Computed values

Q: What does r2SCAN+rVV10 give for the reaction O-SiH2(NEt2)* → O-SiH2(NHEt)* + CH2=CH2 (alkene elimination; following O-H* + SiH2(NEt2)2 → O-SiH2(NEt2)* + HNEt2; the grafted Si is bonded to one O of the surface) on α-cristobalite SiO2(101) with 4.9 single silanols per nm² (1.63 nm² cell) (remark: not checked against measurements)?
A: The activation barrier is 2.02 eV and the reverse reaction barrier relative to the adsorbed product state is 1.10 eV.

Q: What does optB88-vdW//r2SCAN+rVV10 give for the reaction Si-H* + SiH3(NSi2H6) → Si-SiH3* + disilazane on H-terminated Si(100)-(2×1), one H per surface dimer atom (1.18 nm² periodic slab model) (remark: r2SCAN+rVV10 missed its lab check on barriers)?
A: The activation barrier relative to the adsorbed state is 1.65 eV and the saddle-point energy relative to the isolated reactants is 1.07 eV.